{"compound": "La₃TaO₇", "space_group": "Cmmm", "method": "DFT (PBE)", "formation energy [eV per atom]": -3.38}
{"compound": "sphalerite ZnSe", "method": "PET-OMAD-S+D3(BJ) (machine-learned potential)", "formation energy [eV per atom]": -0.60, "observed": "formation enthalpy = -38 kcal/mol (298 K)"}
{"compound": "NbSiC₂", "space_group": "P3m1", "method": "DFT-LDA", "remark": "doubtful: it includes the strain energy of another functional's geometry", "formation energy [eV per atom]": 0.06}
{"compound": "ferroelectric orthorhombic HfO₂", "method": "DFT (PBE)", "formation energy [eV per atom]": -3.59, "observed": "HfO2 (monoclinic, P21/c): formation enthalpy = -1144.7 kJ/mol (298 K)"}
{"compound": "KS₃I", "space_group": "R3m", "method": "DFT-LDA", "remark": "doubtful: it includes the strain energy of another functional's geometry", "formation energy [eV per atom]": -0.15}
{"compound": "Fe₃CoPt₃Ni", "space_group": "P2/m", "method": "DFT-LDA", "remark": "doubtful: it includes the strain energy of another functional's geometry", "formation energy [eV per atom]": -0.09}
{"compound": "HfSSe", "space_group": "P3m1", "method": "DFT (PBE)", "remark": "doubtful: it includes the strain energy of another functional's geometry", "formation energy [eV per atom]": -1.44}
{"compound": "TiMg", "space_group": "Pm3̄m", "method": "DFT-LDA", "formation energy [eV per atom]": 0.29}
{"compound": "LuTiCo₁₁", "space_group": "Imm2", "method": "DFT (PBE)", "formation energy [eV per atom]": -0.15}
{"compound": "TiMnFe₄", "space_group": "P6̄m2", "method": "MACE-MPA-0 (machine-learned potential)", "formation energy [eV per atom]": -0.11}
{"compound": "Ga₅P₂As₂Sb", "space_group": "Cm", "method": "DFT-LDA", "remark": "doubtful: it includes the strain energy of another functional's geometry", "formation energy [eV per atom]": -0.29}
{"compound": "Hf3MoTi2N6", "space_group": "C2/m", "method": "optB88-vdW", "formation energy [eV per atom]": -1.82}
{"compound": "Ru₃Cu₂NiAl₆", "space_group": "Cmmm", "method": "PET-OMat-S (machine-learned potential)", "formation energy [eV per atom]": -0.58}
{"compound": "AuTlO2", "space_group": "P4mm", "method": "DFT-LDA", "remark": "doubtful: it includes the strain energy of another functional's geometry", "formation energy [eV per atom]": -0.30}
{"compound": "BaVS3", "space_group": "P63/mmc", "method": "DFT (PBE)", "remark": "doubtful: it includes the strain energy of another functional's geometry", "formation energy [eV per atom]": -1.41}
{"compound": "YScO₃", "space_group": "I4/mcm", "method": "DFT (PBEsol)", "remark": "doubtful: it includes the strain energy of another functional's geometry", "formation energy [eV per atom]": -3.58}
{"compound": "cubic PbTiO3", "space_group": "Pm-3m", "system": "started as Pm-3m", "method": "SCAN", "formation energy [eV per atom]": -2.59, "observed": "PbTiO3 (macedonite, P4mm): formation enthalpy = -1198.7 kJ/mol (298.15 K)"}
{"compound": "inverse spinel MgIn₂O₄", "space_group": "Imma", "method": "DFT (PBEsol)", "formation energy [eV per atom]": -1.98}
{"compound": "In₇PAs₆", "space_group": "R3m", "method": "r2SCAN meta-GGA", "remark": "doubtful: it includes the strain energy of another functional's geometry", "formation energy [eV per atom]": -0.38}
{"compound": "Sr₂SbCl", "space_group": "P4/mmm", "method": "DFT (PBEsol)", "formation energy [eV per atom]": -1.55}
{"compound": "SnSrTi₂O₆", "space_group": "Amm2", "method": "DFT (PBEsol)", "formation energy [eV per atom]": -2.79}
{"compound": "HfWO₅", "space_group": "Amm2", "method": "r2SCAN meta-GGA", "remark": "doubtful: it includes the strain energy of another functional's geometry", "formation energy [eV per atom]": -2.85}
{"compound": "CuSnO₃", "space_group": "R32", "method": "vdW-DF-cx", "remark": "doubtful: it includes the strain energy of another functional's geometry", "formation energy [eV per atom]": -1.14}
{"compound": "La₂Ti₂O₅Se", "space_group": "P4/mmm", "method": "MACE-MPA-0 (machine-learned potential)", "formation energy [eV per atom]": -2.89}